Simulation summary

* reaction Ni(CH2CHCH2)Cp(g) + 88/5 O3(g) → Ni(s) + 8 CO2(g) + 17/5 H2(g) + 88/5 O2(g) + 8/5 H2O(g): r²SCAN+rVV10//rev-vdW-DF2 (remark: this method missed its lab check, putting depositions too far uphill) electronic reaction energy -67.79 eV, reaction free energy with each gas at 1 bar (200 °C) -75.83 eV, reaction free energy with each gas at 1 bar (300 °C) -77.46 eV, reaction free energy with each gas at 1 bar (400 °C) -79.07 eV